Within CCSD(T)//PBE0-D3(BJ), the gas-phase reaction Li(OAc) → Li + OAc (remark: not checked against measurements; the program warned about an electronic state) is found to have a BDE_298 of 509.8 kJ/mol.

Within HISS, a regular Si-Si bond with added N near the interface of Si4O5N2 on Si(001) (0.1 Å into the amorphous Si4O5N2 from interface 2) (remark: one site in one model; a lower state of another sort isn't counted; the defect moves or rebonds away from this site; not checked against measurements) is found to have a dissociation energy to release a free N atom with the Fermi level at the VBM of Si (positive if bound) of 6.08 eV and a dissociation energy to release a free N atom with the Fermi level at the CBM of Si (positive if bound) of 6.14 eV.

Within r2SCAN on HSE06 geometries, Nb on Al's site in alpha-Al2O3 (space group R-3c) (charge +1, spin 1/2, about C1 symmetry, nucleus: Nb with 6 O at 1.90 to 2.09 Å, part of the defect and with the most spin) (remark: transition-metal guests' couplings missed their lab check; much of the isotropic part may be the PAW potential's error; the PAW potential put a test molecule's isotropic part far off; the orbital term is left out, and may be large; in a test radical the isotropic part was over 25% off the all-electron value) is found to have a ⁹³Nb Fermi contact hyperfine coupling a_iso of -281 MHz.

the bond scission of adsorbed CHC(O)O that gives CHCO* and O* on iridium (100) was studied in harmonic transition-state theory on RPBE//rev-vdW-DF2 (remark: no saddle was found on the path), where its log10(kf/s⁻¹) at 200 °C equals 8.7, its log10(kf/s⁻¹) at 300 °C equals 9.8, its log10(kf/s⁻¹) at 400 °C equals 10.6 and its log10(k_rev/s⁻¹) at 300 °C, per site at unit coverages equals 9.7.